First-principles data

| crystal | space group | system | method | remark | zero-phonon energy for electron capture at a centre of charge 0 [eV] | reorganisation energy λ for electron capture by a centre of charge 0 [eV] | mean energy of the phonons coupled to electron capture by a center of charge 0 [meV] | lower-bound Huang-Rhys factor for capture of an electron by the defect with charge 0 | classical energy barrier to non-radiative electron capture by the defect in charge state 0 [eV] | PL band maximum ħω_max for radiative capture of a CBM electron in charge state 0 [eV] |
|---|---|---|---|---|---|---|---|---|---|---|
| 1T-HfS2 | P-3m1 | substitutional Co impurity at the Hf site (CoHf) | hybrid DFT (HSE06) | this method missed its lab check on levels | 1.48 | 0.28 | 27 | 10.5 | 1.26 | 1.20 |